* dissociation of adsorbed TiCl into adsorbed Ti and Cl on Al-terminated Al₃Ti(110): rev-vdW-DF2 (remark: this method missed its lab check) ETS − EIS, with the adsorbed reactant as initial state 0.99 eV
* Cu in Fm3̄m, #225, substitutional P-S pair (both on Cu sites), 3.69 Å pair in a 108-site cell, parent sites 3.57 Å apart, 4 host atoms common to both first shells: PBEsol on rescaled r2SCAN geometries (remark: the same calculation in r2SCAN missed its lab check on indium's pairs in Cu and Ag) binding energy of the complex (positive if association is favoured) 0.057 eV
* beta-Si₃N₄ in P6₃/m, #176, Ti in an interstitial position, charge 0, spin 1, about Ci symmetry, nucleus: Si with 4 N at 1.72 to 1.76 Å, 2.8 Å from the atom with the most spin, mean of 2 alike: PBEsol on HSE06 geometries (remark: this charge is never the stable one; the isotropic part lacks core polarization) Fermi-contact hyperfine coupling a for silicon-29 1.97 MHz, anisotropic ²⁹Si hyperfine constant b (A∥ = a + 2b) -1.23 MHz
* non-crystalline InGaZnO₄, In atom (neighbours O at 2.06, 2.10, 2.10, 2.28 and 2.36 Å; nearest metal Ga at 2.96 Å; 2.15 Å from the defect) at an O vacancy (charge +1; the missing O was bonded to 2 In and 1 Ga; nearest metals Ga at 1.9 Å, In at 2.1 Å, In at 3.0 Å, Ga at 3.7 Å and Ga at 3.7 Å): HSE06 on r2SCAN geometries (remark: a learned potential made the glass; it may ionize in a larger cell; this form is never the stable one in HSE06) local s spin magnetization inside the PAW sphere 0.025 electrons, atomic p spin population (PAW sphere) 0.025 electrons, d contribution to the atomic spin moment inside the PAW sphere 0.009 electrons
* tetragonal (P42/nmc) Hf0.5Zr0.5O2, clamped to the polar phase's (001) plane at 0% biaxial strain, in its own lowest orientation, one quasi-random Hf16Zr16O64 cell: DFT-PBEsol (remark: the same calculation in r2SCAN+rVV10 missed its lab check) mean static dielectric constant at fixed strain 71.6, strain-clamped static relative permittivity normal to the film, fourfold axis perpendicular to the film normal 100.1, smallest principal component of the clamped static dielectric tensor 18.5, median principal value of the static relative permittivity tensor, constant strain 96.1, highest principal static relative permittivity at constant strain 100.4
* amorphous indium gallium zinc oxide with an atomic ratio of In:Ga:Zn = 2:1:2, Ga atom (bonded to 5 O; 3.55 Å from the defect) at interstitial H (charge -1; as H on metal; nearest metals In at 1.8 Å, In at 2.0 Å, In at 3.0 Å, Ga at 3.0 Å and Zn at 3.2 Å): LAK on r2SCAN geometries (remark: such values missed their lab check; a learned potential made the glass; usually not the lowest form at this charge) C_Q (e²qQ/h) of ⁷¹Ga 12.2 MHz
* beta-SiC, Mn in an interstitial position: DFT-HSE06 closest manganese–carbon distance, charge state +2 1.95 Å, closest manganese–silicon distance, charge state +1 2.07 Å
* a-Ta₂O₅ (4.7 OH/nm²), tetrakis(dimethylamido)hafnium adsorbed on a full inhibitor layer of ethanol (bound by EtOH + OH* → C2H5O* + H2O; 4.7 per nm²), less one molecule per cell,, surface cell area 1.27 nm²: transition-state theory on optB88-vdW//r2SCAN+rVV10 (remark: not checked against measurements; one patch of a glass that a learned potential made; the slab has a lower form; with estimated vibrations) Arrhenius parameter Ea of molecular desorption at 250 °C 1.75 eV, decadic logarithm of the molecular desorption rate constant in s⁻¹ at 150 °C 2.9, decadic logarithm of the molecular desorption rate constant in s⁻¹ at 250 °C 6.9, decadic logarithm of the molecular desorption rate constant in s⁻¹ at 350 °C 9.6
* NH/TiN(100), N/Ti-terminated surface, supercell area of 1.07 nm²: optB88-vdW//rev-vdW-DF2 (remark: not checked against measurements; the surface itself rearranges; may be far too high, as forms that rebuild the surface were set aside) average formation energy per adsorbed species at 7.5 per square nanometre, relative to NH₃ and H₂ in the gas phase 0.78 eV
* wurtzite AlN with Y on 16.7% of the cation sites, (0001) film at +1% biaxial strain, one quasi-random Al40Y8N48 cell: DFT-r2SCAN (remark: the same calculation in r2SCAN+rVV10 missed its lab check) ε∞ (E ⊥ c) 4.71, high-frequency dielectric constant parallel to the c axis 4.84
* decomposition of adsorbed SiH₃N(CH₃)₂ to adsorbed N(CH₃)₂ and adsorbed SiH₃ on the Mo(321) surface: optB88-vdW//rev-vdW-DF2 (remark: not checked against measurements) surface reaction energy ΔE, each adsorbate in its own cell -1.08 eV
* WSi₂ in I4/mmm, #139, suspended (001)-oriented film, 1.95 nm in thickness,, atomic layers: 15, termination: Si on W (both surfaces), as-cut outer layer spacing: 1.29 Å: PBEsol on rescaled r2SCAN geometries density of states at the Fermi level 0.204 states/(eV atom)
* a-SiO₂ (4.1 OH/nm²), reaction O-H* + Hf(NO3)4 → O-Hf(NO3)3* + HNO3, A = 1.45 nm², P = 10 Pa: transition-state theory on rev-vdW-DF2//r2SCAN+rVV10 (remark: this method missed its lab check on sticking probabilities; one patch of a glass that a learned potential made; the slab has a lower form) log10 of the net rate per site in s⁻¹ at 150 °C, ignoring competing reactions -0.6, log10 of the net rate per site in s⁻¹ at 250 °C, ignoring competing reactions -0.9, log10 of the net rate per site in s⁻¹ at 350 °C, ignoring competing reactions -1.2, log10 of the net rate per site in s⁻¹ at 450 °C, ignoring competing reactions -1.3
* polar o-ZrO₂ with 6.25% of the cations replaced by B and 1.56% of the O sites left vacant as compensation, stress-free, one Zr₃₀B₂O₆₃ SQS, monodomain, 1 = long axis, 3 = polarization direction with fluorite as the nonpolar reference: DFT (LDA) (remark: not checked against measurements) elastic constant C11 363 GPa, elastic constant C22 354 GPa, elastic constant C33 347 GPa, elastic constant C23 131 GPa, elastic constant C13 130 GPa, elastic constant C12 153 GPa
* Si, substitutional In dopant, charge 0, spin 1/2, about Cs symmetry, nucleus: Si with 4 Si at 2.35 to 2.36 Å, 6.14 Å from the atom with the most spin, mean of 2 alike: PBEsol on HSE06 geometries (remark: the cell is far too small for this state; the isotropic part lacks core polarization) Fermi-contact hyperfine coupling a for silicon-29 -2.11 MHz, anisotropic ²⁹Si hyperfine constant b (A∥ = a + 2b) -2.58 MHz
* (2×2)-O_fcc/Ir(111) at θ_O = 0.25, surface Ir atom (bonded to 9 Ir, and to As of the adsorbate; 1.2 Å below the adsorbate-free surface's top heavy atom) beside intact adsorbed AsH3, at a coverage of 0.98/nm²: r2SCAN ΔSCF on r2SCAN+rVV10 geometries (remark: its lab check passed, but had no case like this) binding energy of the Ir 4f7/2 photoemission line (zero at the Fermi level, calibrated using one measured line) 60.52 eV, binding energy offset of the iridium 4f7/2 photoemission peak from the substrate's own peak -0.29 eV, initial-state contribution to the substrate-referenced iridium 4f7/2 binding-energy shift -0.48 eV, final-state contribution to the Ir 4f7/2 core-level shift relative to the substrate peak 0.19 eV